## InAlSe3 (R3c), (11-20) surface, 6.6 Å film
PBEsol results
average nearest-neighbor distance: 2.470 Å
film thickness t from the outermost nuclear positions: 5.787 Å
minimum atomic pair distance r_min: 2.370 Å

## ScNb₂VB₄(010) surface (Amm2, No. 38), d_slab = 6.6 Å
PBE results
average nearest-neighbor distance: 2.038 Å
film thickness t from the outermost nuclear positions: 5.357 Å
minimum atomic pair distance r_min: 1.734 Å

## Hf₂Zr₂S₅Se₃ (Cm, No. 8), isolated sheet, 1-layer-thick film
PBE+D3(BJ) results
average nearest-neighbor distance: 2.576 Å
z_max − z_min of the atomic positions: 3.309 Å
cell parameter a: 3.676 Å
unit cell dimension b: 12.69 Å

## TiCo(110) surface (Pm-3m, No. 221), d_slab = 4.2 Å
PBEsol results
remark: doubtful
average nearest-neighbor distance: 2.358 Å
film thickness t from the outermost nuclear positions: 2.134 Å
minimum atomic pair distance r_min: 2.358 Å